First-principles data

formula, symmetry, system, method, longest Al bond length in the first coordination shell [Å], ε_⊥ (normal to the (010) plane) [%]
InAlNSb, "Cm, #8", +1% biaxial strain in the (010) plane, DFT-PBEsol, 1.908, -0.675